When an O atom (bonded to 2 Ga and 1 Zn; 3.69 Å from the defect) at interstitial H (charge +1; as a hydroxyl; nearest metals Ga at 2.5 Å, In at 2.7 Å, Zn at 3.0 Å, In at 3.2 Å and Ga at 3.6 Å) in amorphous InGaZnO4 (cooled at 270 K/ps) is calculated with r2SCAN (remark: such values missed their lab check; a learned potential made the glass), the quadrupole coupling C_Q of ¹⁷O is 4.59 MHz and the field-gradient asymmetry η is 0.36.

When an O atom (bonded to 2 In and 1 Zn; to 2 In and 2 Zn without the defect; 2.43 Å from the defect) at an O vacancy holding one H (charge +1; as H on metal; the missing O was bonded to 4 In; nearest metals In at 1.9 Å, In at 2.3 Å, In at 2.3 Å, In at 2.4 Å and In at 3.8 Å) in a-In–Ga–Zn–O with cation ratio In:Ga:Zn = 5:1:6 is calculated with HSE06 on r2SCAN geometries (remark: such values missed their lab check; a learned potential made the glass), the quadrupole coupling C_Q of ¹⁷O is 5.03 MHz.

When an O atom (bonded to 2 In and 1 Ga; 2.79 Å from the defect) at an O vacancy (charge +2; the missing O was bonded to 1 In and 3 Zn; nearest metals Zn at 1.8 Å, Zn at 2.7 Å, In at 3.1 Å, Zn at 3.5 Å and Ga at 3.6 Å) in a-In–Ga–Zn–O with cation ratio In:Ga:Zn = 2:1:2 is calculated with LAK on r2SCAN geometries (remark: such values missed their lab check; a learned potential made the glass; includes a lasting rearrangement of the glass), the quadrupole coupling C_Q of ¹⁷O is 4.47 MHz.

We ran r2SCAN on an O atom (neighbours Ga at 1.91 Å (which has 4 O), In at 2.15 Å (4 O), In at 2.23 Å (6 O), In at 2.30 Å (5 O); 2.61 Å from the defect) at an O vacancy holding one H (charge -1; as H on metal; the missing O was bonded to 3 In and 1 Ga; nearest metals In at 1.7 Å, Ga at 2.2 Å, In at 2.2 Å, Ga at 2.5 Å and Ga at 3.5 Å) in amorphous InGaO_x (In/Ga = 2/1) (remark: such values missed their lab check; a learned potential made the glass; metals trap two of the electrons, and in HSE06 such forms are almost never as stable as charge +1; the sign means little, as η is near 1) and found that its quadrupole coupling C_Q of ¹⁷O is 1.75 MHz and its field-gradient asymmetry η is 0.98.

When an O atom (bonded to 1 In, 1 Ga and 1 Zn; 3.06 Å from the defect) at an O vacancy (charge +2; the missing O was bonded to 2 Ga and 1 Zn; nearest metals Ga at 2.1 Å, Zn at 2.4 Å, Zn at 3.1 Å, Ga at 3.2 Å and Zn at 3.5 Å) in amorphous In-Ga-Zn oxide (In:Ga:Zn = 1:1:2) is calculated with LAK on r2SCAN geometries (remark: such values missed their lab check; a learned potential made the glass), the quadrupole coupling C_Q of ¹⁷O is 4.53 MHz.

When an O atom (bonded to 2 Ga and 1 Zn at 1.89 to 1.93 Å) in a-In–Ga–Zn–O with cation ratio In:Ga:Zn = 2:1:1 (pristine, quenched model 6) is calculated with r2SCAN (remark: such values missed their lab check; a learned potential made the glass), the quadrupole coupling C_Q of ¹⁷O is 4.87 MHz and the field-gradient asymmetry η is 0.49.

When an O atom (bonded to 1 Ga and 2 Zn; 2.96 Å from the defect) at an O vacancy (charge 0; the missing O was bonded to 2 Ga and 2 Zn; nearest metals Zn at 1.7 Å, Ga at 1.8 Å, Ga at 1.8 Å, Zn at 2.6 Å and Zn at 3.1 Å) in amorphous GaZnO_x (Ga/Zn = 1/1) is calculated with LAK on r2SCAN geometries (remark: such values missed their lab check; a learned potential made the glass), the quadrupole coupling C_Q of ¹⁷O is 5.61 MHz.

When an O atom (bonded to 3 In and 1 Zn at 1.98 to 2.17 Å) in amorphous In-Ga-Zn oxide (In:Ga:Zn = 3:1:2) (defect-free, quenched sample 6) is calculated with HSE06 on r2SCAN geometries (remark: such values missed their lab check; a learned potential made the glass), the quadrupole coupling C_Q of ¹⁷O is 1.17 MHz.

When an O atom (bonded to 1 Ga and 3 Zn; 2.91 Å from the defect) at interstitial H (charge +1; as a hydroxyl; nearest metals Zn at 2.5 Å, Zn at 2.5 Å, Zn at 2.7 Å, Zn at 2.9 Å and Zn at 3.2 Å) in amorphous GaZnO_x (Ga/Zn = 1/2) is calculated with r2SCAN (remark: such values missed their lab check; a learned potential made the glass; includes a lasting rearrangement of the glass), the quadrupole coupling C_Q of ¹⁷O is 1.95 MHz and the field-gradient asymmetry η is 0.47.

When an O atom (bonded to 3 In and 1 Zn; 3.35 Å from the defect) at interstitial H (charge +1; as a hydroxyl; nearest metals In at 2.5 Å, In at 2.6 Å, In at 2.9 Å, In at 3.2 Å and Zn at 3.2 Å) in amorphous InZnO_x (In/Zn = 1/1) is calculated with r2SCAN (remark: such values missed their lab check; a learned potential made the glass; includes a lasting rearrangement of the glass), the quadrupole coupling C_Q of ¹⁷O is 1.82 MHz and the field-gradient asymmetry η is 0.65.

When an O atom (bonded to 2 Ga and 1 Zn; 3.38 Å from the defect) at an O vacancy (charge 0; the missing O was bonded to 3 Ga; nearest metals Ga at 1.5 Å, Ga at 1.9 Å, Ga at 2.5 Å, Ga at 3.1 Å and Ga at 3.5 Å) in amorphous GaZnO_x (Ga/Zn = 5/1) is calculated with LAK on r2SCAN geometries (remark: such values missed their lab check; a learned potential made the glass), the quadrupole coupling C_Q of ¹⁷O is 5.09 MHz.

When an O atom (bonded to 2 In and 1 Ga; 3.69 Å from the defect) at interstitial H (charge -1; as H on metal; nearest metals Ga at 1.6 Å, In at 2.5 Å, Zn at 3.3 Å, Zn at 3.3 Å and In at 3.3 Å) in amorphous In-Ga-Zn oxide (In:Ga:Zn = 2:2:1) is calculated with HSE06 on r2SCAN geometries (remark: such values missed their lab check; a learned potential made the glass; usually not the lowest form at this charge; the sign means little, as η is near 1), the quadrupole coupling C_Q of ¹⁷O is 4.60 MHz.

When an O atom (bonded to 2 In and 1 Ga; 3.85 Å from the defect) at interstitial H (charge -1; as H on metal; nearest metals In at 1.8 Å, Ga at 2.0 Å, Ga at 2.6 Å, Zn at 2.8 Å and In at 3.4 Å) in a-In–Ga–Zn–O with cation ratio In:Ga:Zn = 5:1:3 is calculated with HSE06 on r2SCAN geometries (remark: such values missed their lab check; a learned potential made the glass; usually not the lowest form at this charge), the quadrupole coupling C_Q of ¹⁷O is 5.68 MHz.

We ran HSE06 on r2SCAN geometries on an O atom (bonded to 2 In, 1 Ga and 1 Zn; 3.58 Å from the defect) at an O vacancy holding one H (charge +1; as H on metal; the missing O was bonded to 1 In and 2 Ga; nearest metals Ga at 1.7 Å, Ga at 1.9 Å, In at 2.2 Å, Ga at 3.4 Å and In at 3.4 Å) in a-In–Ga–Zn–O with cation ratio In:Ga:Zn = 1:4:1 (remark: such values missed their lab check; a learned potential made the glass) and found that its quadrupole coupling C_Q of ¹⁷O is -3.79 MHz.

We ran HSE06 on r2SCAN geometries on an O atom (bonded to 1 In and 3 Zn at 1.99 to 2.38 Å) in amorphous InZnO_x (In/Zn = 1/3) (pristine, quenched model 2) (remark: such values missed their lab check; a learned potential made the glass) and found that its quadrupole coupling C_Q of ¹⁷O is 1.65 MHz.

We ran r2SCAN on an O atom (bonded to 3 Ga; 2.83 Å from the defect) at an O vacancy (charge 0; the missing O was bonded to 3 Ga; nearest metals Ga at 1.3 Å, Ga at 1.7 Å, Ga at 3.0 Å, Ga at 3.2 Å and Ga at 3.3 Å) in amorphous Ga2O3 (remark: such values missed their lab check; a learned potential made the glass; includes a lasting rearrangement of the glass; the sign means little, as η is near 1) and found that its quadrupole coupling C_Q of ¹⁷O is -4.53 MHz and its field-gradient asymmetry η is 0.92.

When an O atom (bonded to 2 In and 2 Zn; 3.55 Å from the defect) at an O vacancy holding one H (charge +1; as H on metal; the missing O was bonded to 2 In and 2 Zn; nearest metals In at 2.1 Å, Zn at 2.2 Å, Zn at 2.6 Å, In at 2.6 Å and Zn at 3.3 Å) in amorphous InZnO_x (In/Zn = 2/1) is calculated with HSE06 on r2SCAN geometries (remark: such values missed their lab check; a learned potential made the glass), the quadrupole coupling C_Q of ¹⁷O is 2.93 MHz.

We ran r2SCAN on an O atom (bonded to 4 In; 3.51 Å from the defect) at interstitial H (charge -1; as H on metal; nearest metals In at 1.9 Å, In at 2.2 Å, In at 2.5 Å, In at 3.4 Å and In at 3.6 Å) in a-In–Ga–Zn–O with cation ratio In:Ga:Zn = 10:1:1 (remark: such values missed their lab check; a learned potential made the glass; usually not the lowest form at this charge; includes a lasting rearrangement of the glass) and found that its quadrupole coupling C_Q of ¹⁷O is 3.12 MHz and its field-gradient asymmetry η is 0.29.

We ran LAK on r2SCAN geometries on an O atom (bonded to 3 Ga; 3.26 Å from the defect) at an O vacancy holding one H (charge -1; as H on metal; the missing O was bonded to 1 In and 3 Ga; nearest metals Ga at 1.5 Å, Ga at 2.1 Å, Ga at 2.1 Å, In at 2.3 Å and In at 3.5 Å) in amorphous InGaO_x (In/Ga = 1/5) (remark: such values missed their lab check; a learned potential made the glass; metals trap two of the electrons, and in HSE06 such forms are almost never as stable as charge +1) and found that its quadrupole coupling C_Q of ¹⁷O is 4.90 MHz.

When an O atom (bonded to 3 Ga and 1 Zn; 2.74 Å from the defect) at interstitial H (charge +1; as a hydroxyl; nearest metals Zn at 2.2 Å, Zn at 2.4 Å, Zn at 2.5 Å, Ga at 2.7 Å and Zn at 2.9 Å) in amorphous Ga-Zn oxide (Ga:Zn = 2:1) is calculated with r2SCAN (remark: such values missed their lab check; a learned potential made the glass), the quadrupole coupling C_Q of ¹⁷O is -1.93 MHz and the field-gradient asymmetry η is 0.76.

We ran HSE06 on r2SCAN geometries on an O atom (bonded to 2 Ga and 1 Zn; 3.10 Å from the defect) at interstitial H (charge -1; as H on metal; nearest metals Zn at 1.7 Å, In at 2.0 Å, Zn at 2.4 Å, Ga at 3.2 Å and In at 3.2 Å) in a-In–Ga–Zn–O with cation ratio In:Ga:Zn = 4:2:3 (remark: such values missed their lab check; a learned potential made the glass; usually not the lowest form at this charge; the sign means little, as η is near 1) and found that its quadrupole coupling C_Q of ¹⁷O is 5.03 MHz.

When an O atom (bonded to 1 In, 1 Ga and 1 Zn; 3.26 Å from the defect) at interstitial H (charge -1; as a hydroxyl; nearest metals Zn at 2.3 Å, In at 2.6 Å, Ga at 2.7 Å, In at 2.8 Å and Ga at 2.8 Å) in a-In–Ga–Zn–O with cation ratio In:Ga:Zn = 1:1:4 is calculated with r2SCAN (remark: such values missed their lab check; a learned potential made the glass; it may ionize in a larger cell; metals trap two of the electrons, and in HSE06 such forms are almost never as stable as charge +1), the quadrupole coupling C_Q of ¹⁷O is 4.42 MHz and the field-gradient asymmetry η is 0.55.

We ran LAK on r2SCAN geometries on an O atom (bonded to 2 In and 2 Zn; 2.92 Å from the defect) at an O vacancy holding one H (charge +1; as H on metal; the missing O was bonded to 2 In and 2 Zn; nearest metals In at 1.9 Å, Zn at 1.9 Å, In at 2.4 Å, Zn at 2.4 Å and Zn at 3.7 Å) in a-In–Ga–Zn–O with cation ratio In:Ga:Zn = 2:1:3 (remark: such values missed their lab check; a learned potential made the glass) and found that its quadrupole coupling C_Q of ¹⁷O is -3.29 MHz.

When an O atom (bonded to 2 Ga and 1 Zn; 3.13 Å from the defect) at an O vacancy holding one H (charge -1; as H on metal; the missing O was bonded to 2 In and 1 Ga; nearest metals Ga at 1.8 Å, In at 1.8 Å, In at 2.0 Å, Ga at 3.2 Å and Ga at 3.2 Å) in a-In–Ga–Zn–O with cation ratio In:Ga:Zn = 1:3:2 is calculated with LAK on r2SCAN geometries (remark: such values missed their lab check; a learned potential made the glass; it may ionize in a larger cell; metals trap two of the electrons, and in HSE06 such forms are almost never as stable as charge +1), the quadrupole coupling C_Q of ¹⁷O is 4.52 MHz.

We ran HSE06 on r2SCAN geometries on an O atom (bonded to 3 In and 1 Zn at 2.07 to 2.15 Å) in a-In–Ga–Zn–O with cation ratio In:Ga:Zn = 3:1:1 (pristine, quenched model 4) (remark: such values missed their lab check; a learned potential made the glass) and found that its quadrupole coupling C_Q of ¹⁷O is 3.02 MHz.

We ran HSE06 on r2SCAN geometries on an O atom (bonded to 1 In, 1 Ga and 2 Zn; 3.61 Å from the defect) at interstitial H (charge -1; as H on metal; nearest metals Zn at 1.8 Å, In at 1.9 Å, Ga at 2.9 Å, Zn at 3.1 Å and In at 3.1 Å) in a-In–Ga–Zn–O with cation ratio In:Ga:Zn = 3:2:1 (remark: such values missed their lab check; a learned potential made the glass; usually not the lowest form at this charge) and found that its quadrupole coupling C_Q of ¹⁷O is -2.15 MHz.

We ran LAK on r2SCAN geometries on an O atom (bonded to 2 In and 2 Ga; 2.97 Å from the defect) at an O vacancy holding one H (charge +1; as H on metal; the missing O was bonded to 1 In and 3 Ga; nearest metals Ga at 2.1 Å, Ga at 2.1 Å, In at 2.2 Å, Ga at 2.4 Å and Ga at 3.2 Å) in amorphous InGaO_x (In/Ga = 1/2) (remark: such values missed their lab check; a learned potential made the glass) and found that its quadrupole coupling C_Q of ¹⁷O is 3.58 MHz.